Calculated properties

According to HSE12, Mg2Ga in R32 has a DOS near EF (about ±0.2 eV) of 0.295 states/eV per atom. According to DFT-PBEsol, V_O⁰ in Sr₂OsO₆ in P3̄, No. 147 (supercell of 27 atoms) (remark: doubtful: the moment doesn't fit the electron count, so bands are partly filled on this k-mesh) has a net spin magnetisation per cell of 1.664 μ_B and a maximum local spin moment of 0.434 μ_B. According to CAM-B3LYP, Rb4K4Ag4As3P in Cm has a calculated band gap Eg of 4.19 eV. According to hybrid DFT (HSE06), Au_Ta (site 1 of 2) in tantalum triselenide (TaSe₃) in P2₁/m, No. 11 (sublattice concentration 1/12) (remark: doubtful: it includes the strain energy of another functional's geometry) has a substitutional energy of 5.36 eV. At the SevenNet-0 (machine-learned potential) level, Fe_Ir⁰ in NbFeIr₂ in P4/mmm, No. 123 (relative to the pure elements, supercell of 32 atoms) shows a formation energy of 0.82 eV. According to DFT (r2SCAN), a neutral Mg-on-Sr antisite in SrMgAgAl2 in Imm2 (25-atom cell) has a DOS near EF (about ±0.4 eV) of 0.440 states/eV per atom. According to DFT-PBEsol, the (110) facet of SnPtO₄ in I4₁md, No. 109 (6.9 Å thick) has an electron affinity (EA) of 6.41 eV. At the GAM level, La₄Te₃S₅ in P2, No. 3 shows a ΔHf of -1.30 eV/atom.